Within PBEsol, Sr4Po3S (space group Pm-3m) is found to have a formation energy of -1.56 eV per atom.

Cd5ZnSSe5 (space group #146) ((0001) in-plane biaxial strain of +1%, no out-of-plane cell relaxation) was studied in PET-OMAD-S (machine-learned potential) (remark: without LO-TO splitting), where its ω_max(Γ) equals 263 cm⁻¹.

Ca4SrO5 (space group #87) was studied in DD-r2SCANH, where its theoretical E_gap equals 6.59 eV.

Within DD-r2SCANH, barium dioxide (BaO2) (space group #63) is found to have a theoretical E_gap of 5.88 eV.